Simulation summary

PBEsol gives cubic MnW2Si (Fm-3m) (remark: not the ground state) a formation energy per atom of 0.1 eV/atom.
SevenNet-l3i5 (machine-learned potential) gives monoclinic InAlO3 (C2/m) a formation energy per atom of -2.2 eV/atom.
RPBE gives rhombohedral CdPbTe2 (R3m) (remark: doubtful: it includes the strain energy of another functional's geometry) a formation energy per atom of -0.4 eV/atom.
PBEsol predicts that Sn5S2Se3 (R-3m) has a formation energy per atom of -0.5 eV/atom.
PW91 predicts that trigonal GeHf2C2Sn (P3m1) (remark: doubtful: it includes the strain energy of another functional's geometry) has a formation energy per atom of 0.1 eV/atom.
LDA gives orthorhombic cadmium silicon arsenide (Aem2) a formation energy per atom of -0.1 eV/atom. In experiments on CdSiAs2 (I-42d), the formation enthalpy is -74.5 kJ/mol.
PBEsol predicts that cubic TiSi3Ge4 (P-43m) has a formation energy per atom of 0.2 eV/atom.
PET-OMat-S (machine-learned potential) gives orthorhombic PtCoGeSi (Pmn21) a formation energy per atom of -0.4 eV/atom.
PBE gives monoclinic Tb3Co4In7 (C2/m) a formation energy per atom of -0.1 eV/atom.
PBEsol predicts that monoclinic FePt3Ni2 (P2/m) has a formation energy per atom of -0.1 eV/atom.
r2SCAN gives tetragonal LaTiAl2O6 (P4/nbm) (remark: doubtful: it includes the strain energy of another functional's geometry) a formation energy per atom of -3.2 eV/atom.
PBEsol predicts that RuFeAl2 (P4/mmm) has a formation energy per atom of -0.5 eV/atom.
PBE predicts that RhCo (Fd-3m) (remark: doubtful: it includes the strain energy of another functional's geometry) has a formation energy per atom of 0.1 eV/atom.
PBE gives YSi2NbO8 (I-4) a formation energy per atom of -2.8 eV/atom.
PBE predicts that tetragonal PbAs2Nb2O9 (I4/mmm) has a formation energy per atom of -1.8 eV/atom.
PBEsol predicts that tetragonal potassium tetrachloropalladate (P4/mmm) has a formation energy per atom of -1.4 eV/atom. Measurements on it find a formation enthalpy of -259 kcal/mol.